Simulation summary

Task: estimate the PBE+D3(BJ) result for a nanosheet of AsSbSTe2 (+3% equibiaxial in-plane strain) (remark: doubtful).
Answer: valence band maximum below the vacuum level 6.1 eV

Task: estimate the SCAN result for a nanosheet of ordered GeS0.5Se0.5.
Answer: valence band maximum below the vacuum level 4.4 eV

Task: estimate the DFT-PBE result for a nanosheet of MoSTe (remark: doubtful).
Answer: valence band maximum below the vacuum level 4.4 eV

Q: What does DFT-HSE06 give for a nanosheet of HfTiS2Se2 (+1% uniaxial strain along the shortest lattice vector)?
A: The valence band maximum below the vacuum level is 6.1 eV.

Q: What does DFT (LDA) give for a sheet of SnO?
A: The valence band maximum below the vacuum level is 5.8 eV.

Task: estimate the HSEsol result for a nanosheet of GeSe (-2% equibiaxial in-plane strain) (remark: doubtful: the k-points may have missed a band edge, or a crossing of bands).
Answer: valence band maximum below the vacuum level 4.2 eV

Task: estimate the DFT-HSE06 result for a nanosheet of ZrSe2.
Answer: valence band maximum below the vacuum level 6.1 eV

Task: estimate the HSE06@PBE result for a nanosheet of Bi2Te3.
Answer: valence band maximum below the vacuum level 5.7 eV

Task: estimate the DFT (LDA) result for a nanosheet of WS2 (+1.2% equibiaxial in-plane strain).
Answer: valence band maximum below the vacuum level 6.0 eV

Task: estimate the TPSS result for a nanosheet of PbO (+0.5% equibiaxial in-plane strain).
Answer: valence band maximum below the vacuum level 4.5 eV

Task: estimate the rSCAN result for a nanosheet of GaTe.
Answer: valence band maximum below the vacuum level 5.5 eV

Q: What does HSE06@PBE give for a nanosheet of SnSSe (remark: doubtful)?
A: The valence band maximum below the vacuum level is 6.5 eV.

Q: What does DFT (LDA) give for a nanosheet of KBiCl4?
A: The valence band maximum below the vacuum level is 7.6 eV.

Q: What does DFT (LDA) give for a nanosheet of BAs?
A: The valence band maximum below the vacuum level is 5.1 eV.

Task: estimate the rev-vdW-DF2 result for a nanosheet of GeSb2Te4 (remark: doubtful).
Answer: valence band maximum below the vacuum level 5.3 eV

Q: What does DFT-r2SCAN give for a nanosheet of VReS4 (-1% equibiaxial in-plane strain)?
A: The valence band maximum below the vacuum level is 5.8 eV.